Calculated properties

At the transition-state theory on r2SCAN+rVV10 level, the reaction N-H* + SiH(NMe2)3 → N-SiH(NMe2)2* + HNMe2 (first ligand exchange) on Si(100)-2×1 surface with one NH2 and one H per dimer and all NH2 groups aligned on one side of the row (lateral cell size 1.18 nm²) (remark: this method missed its lab check on barriers) shows a log10 k for the surface reaction of the adsorbed reactant (k in s⁻¹, 100 °C) of -3.9, a log10 k for the surface reaction of the adsorbed reactant (k in s⁻¹, 200 °C) of -0.6, a log10 k for the surface reaction of the adsorbed reactant (k in s⁻¹, 300 °C) of 1.5 and a log10 k for the surface reaction of the adsorbed reactant (k in s⁻¹, 400 °C) of 3.0.